Calculated properties

Q: What does r2SCAN+D3(BJ)-ATM+SOC give for BaZn3Al4 (space group P4/mmm) (remark: doubtful)?
A: The density of states within about 0.4 eV of the Fermi level is 0.315 states/eV per atom.

Task: estimate the r²SCAN result for the Al_As defect in MgRuAs (space group Pnma) (1 in 8).
Answer: density of states within about 0.4 eV of the Fermi level 0.420 states/eV per atom

Task: estimate the BLYP result for SrAg4Ge2 (space group P2/m).
Answer: density of states within about 0.4 eV of the Fermi level 0.323 states/eV per atom

Task: estimate the LDA result for L21 FeCo2Ga.
Answer: density of states within about 0.4 eV of the Fermi level 0.601 states/eV per atom, spin polarisation near the Fermi level -25.57 % and largest spin moment on one atom 2.696 μB

Task: estimate the PBEsol result for a neutral Fe vacancy (next to 1 Co, 4 Fe and 3 Ni) in Fe6CoNi (space group R-3m) (32-atom cell).
Answer: density of states within about 0.4 eV of the Fermi level 0.915 states/eV per atom, spin polarisation near the Fermi level -22.71 %, net spin moment of the cell 67.44 μB and largest spin moment on one atom 2.647 μB

Q: What does HISS give for a neutral N interstitial in Sc6SbAs3S2 (space group P-1) (36-atom cell)?
A: The density of states within about 0.4 eV of the Fermi level is 0.233 states/eV per atom.

Task: estimate the r²SCAN result for the neutral Ta_W defect (site 2 of 2) in Ti2TaW3N6 (space group Pmm2) (24-atom cell).
Answer: density of states within about 0.4 eV of the Fermi level 0.118 states/eV per atom

Task: estimate the HSE06 result for Hf3Ti3CuTe2 (space group P-62m).
Answer: density of states within about 0.4 eV of the Fermi level 0.429 states/eV per atom and energy of mixing from Hf6CuTe2 and Ti6CuTe2 in the P-62m structure 58.78 meV/atom

Q: What does PBEsol give for a neutral Cd-on-Te antisite (next to 4 Cd and 2 Mg) in MgCdTe2 (space group C2/m) (48-atom cell)?
A: The density of states within about 0.4 eV of the Fermi level is 0.120 states/eV per atom.

Q: What does r2SCAN+SOC give for a neutral Zr interstitial in Hf2ZrN (space group Pnna) (32-atom cell)?
A: The density of states within about 0.4 eV of the Fermi level is 0.558 states/eV per atom.

Q: What does r²SCAN give for the Sc_Y defect in Y3Rh9Sn3Si2 (space group P-62m) (1 in 6)?
A: The density of states within about 0.4 eV of the Fermi level is 0.277 states/eV per atom.

Q: What does LDA give for Ta2Nb2TiC5 (space group C2/m)?
A: The density of states within about 0.4 eV of the Fermi level is 0.328 states/eV per atom.

Task: estimate the BEEF-vdW result for SrIr2As2 (space group I4/mmm).
Answer: density of states within about 0.4 eV of the Fermi level 0.467 states/eV per atom

Task: estimate the PBEsol result for Sc4AgCu2Zn (space group R-3m).
Answer: density of states within about 0.4 eV of the Fermi level 0.894 states/eV per atom

Q: What does PBEsol give for HfPdNiAl (space group P-6m2)?
A: The density of states within about 0.4 eV of the Fermi level is 0.555 states/eV per atom.

Q: What does r²SCAN give for the Ga_Sn defect in LaRhSn (space group P31m) (1 in 9)?
A: The density of states within about 0.4 eV of the Fermi level is 0.590 states/eV per atom.

Q: What does PBEsol give for the Si_In defect in Ba2Zn4InGe3 (space group P-4m2) (1 in 4)?
A: The density of states within about 0.4 eV of the Fermi level is 0.275 states/eV per atom.

Q: What does PBEsol give for SrAuSn (space group P-6m2)?
A: The density of states within about 0.4 eV of the Fermi level is 0.347 states/eV per atom.

Q: What does PBEsol give for V4W3Cr (space group P4/mmm)?
A: The density of states within about 0.4 eV of the Fermi level is 0.899 states/eV per atom.

Q: What does HSE06 give for the neutral Vac_Ga defect (site 1 of 3) in Y2Pd3CuGa4 (space group P-4m2) (30-atom cell)?
A: The density of states within about 0.4 eV of the Fermi level is 0.453 states/eV per atom.

Q: What does r²SCAN give for the W_Ta defect in HfTaC2 (space group R-3m) (1 in 7)?
A: The density of states within about 0.4 eV of the Fermi level is 0.268 states/eV per atom.

Task: estimate the BEEF-vdW result for the Y_Pu defect (next to 6 B, 2 Pu and 12 Rh) in Pu2Ir3Rh3B4 (space group P6/mmm) (1 in 4).
Answer: density of states within about 0.4 eV of the Fermi level 0.965 states/eV per atom, spin polarisation near the Fermi level 60.51 %, net spin moment of the cell 14.85 μB and largest spin moment on one atom 5.095 μB

Q: What does vdW-DF3-opt2 give for HfZn3Ga3 (space group R-3m)?
A: The density of states within about 0.4 eV of the Fermi level is 0.282 states/eV per atom.

Q: What does HSE06 give for the Cd_Ca defect in Ba2CaBiO6 (space group R-3) (1 in 4)?
A: The density of states within about 0.4 eV of the Fermi level is 0.606 states/eV per atom.